First-principles data

formula, case, theory, remark, result
the aqueous cleavage of the Si-N bond of Si(SiH3)(NH2)2-NHSiH3 (a cluster model of silicon-rich nitride) by water (helped by H3PO4), "3 further explicit waters, etchant at 1 mol/L, associative path", LC-ωPBE-D3(BJ)/SMD//B3LYP-D4, "this method missed its lab check; in ωB97M-V/SMD it lies below a neighboring minimum, so is no barrier from that side", G(TS4) − G(separated reactants) for H transfer at 25 °C -35.0 kJ mol⁻¹
the aqueous oxidation of the In-P bond of In(OH)2(H2O)-PH2 (a cluster model of InP) by H2O2, "3 further explicit waters, etchant at 1 mol/L, multistep oxidation", DLPNO-CCSD(T)/CBS//B3LYP-D4 plus ωB97M-V/SMD solvation, this method missed its lab check; includes the metal's uptake of water; the metal may hold too few waters, "ΔG (separated reactants → TS4, In–O bond forms, T = 25 °C) -306.4 kJ mol⁻¹; Gibbs energy of the fourth intermediate relative to the separated reactants (with the bond whole and a new group other than water on the metal after the oxidant has split, 25 °C) -329.7 kJ/mol; free energy at 25 °C of the 5th transition state, with 2 H transfers, taking the separated reactants as zero -288.9 kJ mol⁻¹; Gibbs energy of the fifth intermediate relative to the separated reactants (with the bond whole and a new group other than water on the metal after the oxidant has split, 25 °C) -298.1 kJ/mol; Gibbs energy of the sixth activated complex (In-P cleavage) minus the summed Gibbs energies of the isolated reactants at 25 °C -276.9 kJ mol⁻¹; relative Gibbs energy of the post-reaction complex (25 °C, separated reactants as zero) -346.1 kJ mol⁻¹"
the aqueous cleavage of the Si-O bond of Si(NH2)2(OH)-OSiH3 (a cluster model of silicon oxynitride) by water (helped by H3PO4), "3 further explicit waters, etchant at 1 mol/L, associative path", r2SCAN-D4/SMD//B3LYP-D4, "this method missed its lab check; in ωB97M-V/SMD it lies below a neighboring minimum, so is no barrier from that side", "G(TS4) − G(separated reactants) for H transfer at 25 °C -64.1 kJ mol⁻¹; Gibbs energy of the seventh transition state relative to the separated reactants (H transfer, 25 °C) -42.0 kJ/mol; Gibbs energy of the eighth transition state relative to the separated reactants (H transfer, 25 °C) -35.1 kJ/mol"
H₂PO₄⁻-promoted Si–O bond hydrolysis of the SiO₂ cluster model Si(OH)F₂-OSiH₃ in water, "3 extra explicit H2O, [etchant] = 1 M, associative pathway", ωB97M-V/C-PCM//B3LYP-D4, this method missed its lab check, "ΔG‡ of TS4 (Si–O bond scission) measured from the separated reactants at 25 °C 33.4 kJ mol⁻¹; relative Gibbs energy of the post-reaction complex (25 °C, separated reactants as zero) 2.0 kJ mol⁻¹"